Simulation summary

crystal  space group  method  result
monoclinic Ca2WO5  C2, monoclinic  r2SCAN  per-axis rms displacement of Ca atoms from equilibrium at 298 K 0.087 Å; per-axis rms displacement of W atoms from equilibrium at 298 K 0.076 Å; per-axis rms displacement of O atoms from equilibrium at 298 K 0.101 Å
tetragonal CO2  P42/mnm, tetragonal  r2SCAN+rVV10  per-axis rms displacement of C atoms from equilibrium at 298 K 0.196 Å; per-axis rms displacement of O atoms from equilibrium at 298 K 0.222 Å
YFeW2O8  P-1  r2SCAN+U  per-axis rms displacement of Y atoms from equilibrium at 298 K 0.074 Å; per-axis rms displacement of Fe atoms from equilibrium at 298 K 0.096 Å; per-axis rms displacement of W atoms from equilibrium at 298 K 0.065 Å; per-axis rms displacement of O atoms from equilibrium at 298 K 0.086 Å
Li2SeO4·H2O  P21  r2SCAN  per-axis rms displacement of Li atoms from equilibrium at 298 K 0.131 Å; per-axis rms displacement of H atoms from equilibrium at 298 K 0.232 Å; per-axis rms displacement of Se atoms from equilibrium at 298 K 0.103 Å; per-axis rms displacement of O atoms from equilibrium at 298 K 0.142 Å
ThMn2Ge2  I4/mmm  r2SCAN  per-axis rms displacement of Th atoms from equilibrium at 298 K 0.070 Å; per-axis rms displacement of Mn atoms from equilibrium at 298 K 0.080 Å; per-axis rms displacement of Ge atoms from equilibrium at 298 K 0.076 Å
rhombohedral Rb4HgBi2  R-3m, rhombohedral  r2SCAN+rVV10  per-axis rms displacement of Rb atoms from equilibrium at 298 K 0.210 Å; per-axis rms displacement of Hg atoms from equilibrium at 298 K 0.185 Å; per-axis rms displacement of Bi atoms from equilibrium at 298 K 0.188 Å
monoclinic Ba2Mg3F10  C2/m, monoclinic  r2SCAN  per-axis rms displacement of Ba atoms from equilibrium at 298 K 0.092 Å; per-axis rms displacement of Mg atoms from equilibrium at 298 K 0.082 Å; per-axis rms displacement of F atoms from equilibrium at 298 K 0.111 Å
tetragonal Lu2Ge2O7  P41212, tetragonal  r2SCAN  per-axis rms displacement of Lu atoms from equilibrium at 298 K 0.064 Å; per-axis rms displacement of Ge atoms from equilibrium at 298 K 0.063 Å; per-axis rms displacement of O atoms from equilibrium at 298 K 0.087 Å
PtS2  P63mc  r2SCAN+rVV10  per-axis rms displacement of Pt atoms from equilibrium at 298 K 0.064 Å; per-axis rms displacement of S atoms from equilibrium at 298 K 0.075 Å
monoclinic Cr3Se3S  Cm, monoclinic  r2SCAN  per-axis rms displacement of Cr atoms from equilibrium at 298 K 0.082 Å; per-axis rms displacement of Se atoms from equilibrium at 298 K 0.083 Å; per-axis rms displacement of S atoms from equilibrium at 298 K 0.085 Å
tetragonal BaPd2O3  I41/amd, tetragonal  r2SCAN  per-axis rms displacement of Ba atoms from equilibrium at 298 K 0.109 Å; per-axis rms displacement of Pd atoms from equilibrium at 298 K 0.076 Å; per-axis rms displacement of O atoms from equilibrium at 298 K 0.106 Å
orthorhombic Li4SnS4  Pnma, orthorhombic  r2SCAN  per-axis rms displacement of Li atoms from equilibrium at 298 K 0.182 Å; per-axis rms displacement of Sn atoms from equilibrium at 298 K 0.108 Å; per-axis rms displacement of S atoms from equilibrium at 298 K 0.119 Å
Ca2TeSe  R-3m  r2SCAN+rVV10  per-axis rms displacement of Ca atoms from equilibrium at 298 K 0.102 Å; per-axis rms displacement of Te atoms from equilibrium at 298 K 0.094 Å; per-axis rms displacement of Se atoms from equilibrium at 298 K 0.095 Å
cubic TiRuIrAl  F-43m, cubic  r2SCAN  per-axis rms displacement of Ti atoms from equilibrium at 298 K 0.055 Å; per-axis rms displacement of Ru atoms from equilibrium at 298 K 0.050 Å; per-axis rms displacement of Ir atoms from equilibrium at 298 K 0.050 Å; per-axis rms displacement of Al atoms from equilibrium at 298 K 0.062 Å
hexagonal NpBr3  P63/m, hexagonal  r2SCAN+rVV10  per-axis rms displacement of Np atoms from equilibrium at 298 K 0.102 Å; per-axis rms displacement of Br atoms from equilibrium at 298 K 0.110 Å
tetragonal MgMn2F6  P42/mnm, tetragonal  r2SCAN+U  per-axis rms displacement of Mg atoms from equilibrium at 298 K 0.085 Å; per-axis rms displacement of Mn atoms from equilibrium at 298 K 0.089 Å; per-axis rms displacement of F atoms from equilibrium at 298 K 0.111 Å
orthorhombic YMgInS4  Imma, orthorhombic  r2SCAN  per-axis rms displacement of Y atoms from equilibrium at 298 K 0.101 Å; per-axis rms displacement of Mg atoms from equilibrium at 298 K 0.117 Å; per-axis rms displacement of In atoms from equilibrium at 298 K 0.098 Å; per-axis rms displacement of S atoms from equilibrium at 298 K 0.101 Å
monoclinic SnGeS3  P21/c, monoclinic  r2SCAN+rVV10  per-axis rms displacement of Sn atoms from equilibrium at 298 K 0.146 Å; per-axis rms displacement of Ge atoms from equilibrium at 298 K 0.108 Å; per-axis rms displacement of S atoms from equilibrium at 298 K 0.126 Å
orthorhombic BiNiB3O7  Aem2, orthorhombic  r2SCAN+U  per-axis rms displacement of Bi atoms from equilibrium at 298 K 0.070 Å; per-axis rms displacement of Ni atoms from equilibrium at 298 K 0.060 Å; per-axis rms displacement of B atoms from equilibrium at 298 K 0.061 Å; per-axis rms displacement of O atoms from equilibrium at 298 K 0.065 Å
SrCa2S3  Immm  r2SCAN  per-axis rms displacement of Sr atoms from equilibrium at 298 K 0.087 Å; per-axis rms displacement of Ca atoms from equilibrium at 298 K 0.093 Å; per-axis rms displacement of S atoms from equilibrium at 298 K 0.090 Å
rhombohedral La6PtO12  R-3, rhombohedral  r2SCAN  per-axis rms displacement of La atoms from equilibrium at 298 K 0.073 Å; per-axis rms displacement of Pt atoms from equilibrium at 298 K 0.060 Å; per-axis rms displacement of O atoms from equilibrium at 298 K 0.090 Å
tetragonal YPd2Ge2  I4/mmm, tetragonal  r2SCAN  per-axis rms displacement of Y atoms from equilibrium at 298 K 0.091 Å; per-axis rms displacement of Pd atoms from equilibrium at 298 K 0.099 Å; per-axis rms displacement of Ge atoms from equilibrium at 298 K 0.091 Å
fluorite CdF2  -  r2SCAN  per-axis rms displacement of Cd atoms from equilibrium at 298 K 0.083 Å; per-axis rms displacement of F atoms from equilibrium at 298 K 0.103 Å
tetragonal K5Pr4Si4O16F  I-4, tetragonal  r2SCAN  per-axis rms displacement of K atoms from equilibrium at 298 K 0.099 Å; per-axis rms displacement of Pr atoms from equilibrium at 298 K 0.071 Å; per-axis rms displacement of Si atoms from equilibrium at 298 K 0.068 Å; per-axis rms displacement of O atoms from equilibrium at 298 K 0.091 Å; per-axis rms displacement of F atoms from equilibrium at 298 K 0.112 Å
orthorhombic Ca3BCNCl2  Pnma, orthorhombic  r2SCAN  per-axis rms displacement of Ca atoms from equilibrium at 298 K 0.096 Å; per-axis rms displacement of B atoms from equilibrium at 298 K 0.088 Å; per-axis rms displacement of C atoms from equilibrium at 298 K 0.094 Å; per-axis rms displacement of N atoms from equilibrium at 298 K 0.105 Å; per-axis rms displacement of Cl atoms from equilibrium at 298 K 0.108 Å
orthorhombic AlOF  Pnma, orthorhombic  r2SCAN  per-axis rms displacement of Al atoms from equilibrium at 298 K 0.066 Å; per-axis rms displacement of O atoms from equilibrium at 298 K 0.071 Å; per-axis rms displacement of F atoms from equilibrium at 298 K 0.088 Å
monoclinic BaCaCrF7  P2/c, monoclinic  r2SCAN+U  per-axis rms displacement of Ba atoms from equilibrium at 298 K 0.099 Å; per-axis rms displacement of Ca atoms from equilibrium at 298 K 0.087 Å; per-axis rms displacement of Cr atoms from equilibrium at 298 K 0.080 Å; per-axis rms displacement of F atoms from equilibrium at 298 K 0.117 Å
orthorhombic CaAl2S4  Pnma, orthorhombic  r2SCAN  per-axis rms displacement of Ca atoms from equilibrium at 298 K 0.100 Å; per-axis rms displacement of Al atoms from equilibrium at 298 K 0.096 Å; per-axis rms displacement of S atoms from equilibrium at 298 K 0.093 Å
rhombohedral Ag2ZrTeO6  R-3, rhombohedral  r2SCAN  per-axis rms displacement of Ag atoms from equilibrium at 298 K 0.102 Å; per-axis rms displacement of Zr atoms from equilibrium at 298 K 0.059 Å; per-axis rms displacement of Te atoms from equilibrium at 298 K 0.051 Å; per-axis rms displacement of O atoms from equilibrium at 298 K 0.090 Å
monoclinic NiTi2S4  C2/m, monoclinic  r2SCAN  per-axis rms displacement of Ni atoms from equilibrium at 298 K 0.094 Å; per-axis rms displacement of Ti atoms from equilibrium at 298 K 0.082 Å; per-axis rms displacement of S atoms from equilibrium at 298 K 0.074 Å
SrMgP3O2N5  P21/c  r2SCAN  per-axis rms displacement of Sr atoms from equilibrium at 298 K 0.091 Å; per-axis rms displacement of Mg atoms from equilibrium at 298 K 0.076 Å; per-axis rms displacement of P atoms from equilibrium at 298 K 0.058 Å; per-axis rms displacement of O atoms from equilibrium at 298 K 0.081 Å; per-axis rms displacement of N atoms from equilibrium at 298 K 0.077 Å
InAl2CrS6  C2/c  r2SCAN  per-axis rms displacement of In atoms from equilibrium at 298 K 0.095 Å; per-axis rms displacement of Al atoms from equilibrium at 298 K 0.087 Å; per-axis rms displacement of Cr atoms from equilibrium at 298 K 0.077 Å; per-axis rms displacement of S atoms from equilibrium at 298 K 0.095 Å